- a-InGaZnO₄ (cooling rate 270 K/ps), O atom (bonded to 2 In and 1 Zn; 3.76 Å from the defect) at interstitial H (charge -1; as a hydroxyl; nearest metals Ga at 2.3 Å, Ga at 2.6 Å, In at 2.9 Å, Ga at 2.9 Å and Zn at 3.0 Å): r2SCAN (remark: not checked against measurements; a learned potential made the glass; metals trap two of the electrons, and in HSE06 such forms are almost never as stable as charge +1; includes a lasting rearrangement of the glass; without the cell's charged background, about 0.2 eV higher per unit of positive charge; with the core hole its sign may differ) initial-state O 1s binding-energy shift (relative to its element's mean in the defect-free film) -0.74 eV, initial-state O 1s binding-energy shift (relative to the same atom without the defect) -0.22 eV